compound	symmetry	system	theory	result
ZnVO3	Pnma	T = 300 K	r2SCAN+U	phonon thermal conductivity along the a axis 5.5 W/m·K; κ_lat (b axis) 5.1 W/m·K; phonon thermal conductivity parallel to c 5.2 W/m·K
Gd2WO6	P2/c	T = 600 K	r2SCAN meta-GGA	phonon thermal conductivity along the a axis 2.2 W/m·K; κ_lat (b axis) 2.8 W/m·K; phonon thermal conductivity parallel to c 2.3 W/m·K
CdIn4P4Se	R3m	at 300 K	r2SCAN+rVV10	lattice thermal conductivity κL 13 W/m·K; monoisotopic lattice thermal conductivity 13 W/m·K; κ_lat (grain size 100 nm) 5.9 W/m·K; thermal diffusivity α (lattice only) 8.6 mm²/s; volumetric specific heat at constant volume 1.46 MJ/(m³ K); specific-heat-weighted anharmonic phonon linewidth in percent of frequency 0.82
HoMoO4F	P21/c	T = 300 K	r2SCAN meta-GGA	lattice thermal conductivity κL 2.6 W/m·K; monoisotopic lattice thermal conductivity 2.7 W/m·K; κ_lat (grain size 100 nm) 2.0 W/m·K; thermal diffusivity α (lattice only) 1.1 mm²/s; volumetric specific heat at constant volume 2.31 MJ/(m³ K); specific-heat-weighted anharmonic phonon linewidth in percent of frequency 2.8